Computed values

According to AM05, Zr₃Au₂In (space group P4/mmm, No. 123) (remark: doubtful: it includes the strain energy of another functional's geometry) has a formation enthalpy of -0.5 eV per atom.